Computed values

- BiAlMg₆ (space group Amm2, no. 38): r2SCAN occupation n_3p per Al atom 3.1, DOS-weighted average of E − EF over occupied Al 3p states -2.82 eV, occupation n_6s per Bi atom 1.9, DOS-weighted average of E − EF over occupied Bi 6s states -11.45 eV, occupation n_6p per Bi atom 4.3, DOS-weighted average of E − EF over occupied Bi 6p states -3.54 eV
- La2Pd3InGa4 (space group P-4m2): r2SCAN occupation n_5d per La atom 2.0, DOS-weighted average of E − EF over occupied La 5d states -2.25 eV, occupation n_4f per La atom 0.2, DOS-weighted average of E − EF over occupied La 4f states -1.64 eV, occupation n_4d per Pd atom 9.2, DOS-weighted average of E − EF over occupied Pd 4d states -3.31 eV
- LaMnC2 (space group Amm2): r2SCAN occupation n_2p per C atom 3.2, DOS-weighted average of E − EF over occupied C 2p states -4.55 eV
- Ga₅La₃GeO₁₄ (space group P321, no. 150): r2SCAN occupation n_2p per O atom 4.9, centroid of the occupied O 2p PDOS (E_VBM = 0) -1.77 eV